First-principles data

RPBE gives an ordered alloy with Si on 1 of 8 N sites in GaN (P63mc) (wurtzite structure, neutral Ga8N7Si cell of symmetry P3m1, in tension along [0001], other stresses relaxed) a true stress σ at a tensile strain of 9.3% of 16.2 GPa, a true stress σ at a tensile strain of 9.6% of 16.2 GPa and a true stress σ at a tensile strain of 10% of 14.9 GPa.
r2SCAN predicts that gallium arsenide (F$\bar{4}$3m) (in tension along [211], other stresses relaxed) has a true stress σ at a tensile strain of 1% of 1.20 GPa, a true stress σ at a tensile strain of 2.5% of 2.97 GPa, a true stress σ at a tensile strain of 5% of 5.70 GPa, a true stress σ at a tensile strain of 7.5% of 8.15 GPa, a true stress σ at a tensile strain of 10% of 10.2 GPa and a true stress σ at a tensile strain of 12.5% of 11.9 GPa.